Calculated properties

Within r²SCAN with HSE06 band edges, the point defect Mg_Cu in 2H delafossite CuAlO2 (growth conditions giving the lowest defect formation energy) is found to have a formation energy with Fermi level at valence band top (charge +1) of 1.31 eV, a formation energy with Fermi level at valence band top (charge 0) of 3.89 eV and a formation energy with Fermi level at valence band top (charge -1) of 7.12 eV.
Au at infinite dilution in Sr2Bi2Ti2OF2 [I4/mmm, no. 139] was studied in DFT-r2SCAN (remark: it replaces O), where its heat of solution at saturation equals 0.45 eV and its change of volume equals 33.1 Å³ per solute atom.
Within r²SCAN+rVV10 with HSE06 band edges, the point defect Cr_Cd in HgCd2Te2Se [Cmc21, no. 36] is found to have an emission width at 300 K (electron capture at charge +1) of 0.23 eV.
Within DFT-r2SCAN, the (100) surface of Rh2CuGe [Fm-3m] (ending in CuGe over 2 Rh and, on the other side, ending in 2 Rh over CuGe) is found to have a mean surface energy of 2.30 J/m² and a mean tensile surface stress averaged over directions of 1.5 N/m.
The (110) surface of V5Ge3 [I4/mcm] (ending in half a plane of Ge over 2 V) was studied in DFT-r2SCAN, where its outer atoms move out from slab middle (Ge) equals -0.04 Å.
Within DFT-HSE06, In_Ga-O_i in beta-Ga2O3 [C2/m, no. 12] is found to have a binding energy (positive if they attract) (In_Ga(0) + O_i(+1) → In_Ga–O_i(+1)) of -0.10 eV, a binding energy (positive if they attract) (In_Ga(0) + O_i(0) → In_Ga–O_i(0)) of -0.10 eV and a binding energy (positive if they attract) (In_Ga(0) + O_i(-2) → In_Ga–O_i(-2)) of 0.34 eV.
A (112)-oriented surface of AgBiCr2O8 [I-4, no. 82] (O-terminated, with O, O and O beneath, from the bulk band edges) was studied in DFT-r2SCAN, where its electron affinity equals 5.7 eV.
Within r²SCAN+rVV10 with HSE06 band edges, the point defect V_Hf in HfS2 [P63/mmc, no. 194] (growth conditions giving the lowest defect formation energy) is found to have a formation energy with Fermi level at valence band top (charge +2) of 2.64 eV, a formation energy with Fermi level at valence band top (charge +1) of 3.05 eV, a formation energy with Fermi level at valence band top (charge 0) of 3.23 eV, a formation energy with Fermi level at valence band top (charge -1) of 4.64 eV, a formation energy with Fermi level at valence band top (charge -2) of 5.78 eV and a formation energy with Fermi level at valence band top (charge -3) of 8.00 eV.
A (100)-oriented surface of HgZnTe2 [P-4m2, no. 115] (terminated by a half layer of ZnTe, with HgTe beneath, from the bulk band edges) was studied in r²SCAN+rVV10, where its electron affinity equals 4.8 eV.
Within r²SCAN+rVV10 with HSE06 band edges, V on Sc's site in ScI3 [R-3] is found to have a transition level above valence band (+1/0) of 0.26 eV, a transition level below conduction band (+1/0) of 2.78 eV, a transition level above valence band (0/-1) of 1.47 eV and a transition level below conduction band (0/-1) of 1.57 eV.
The (120) surface of KLi3PbO4 [P-1] (ending in Li over Li, Li and 3 O) was studied in DFT-r2SCAN, where its filled surface states above valence top equals 0.90 eV, its empty surface states below conduction bottom equals 0.14 eV and its tensile surface stress averaged over directions equals 0.8 N/m.
The point defect Ti_i in monoclinic Ba2TiO4 was studied in r²SCAN with HSE06 band edges, where its emission width at 300 K (electron capture at charge +4) equals 0.62 eV.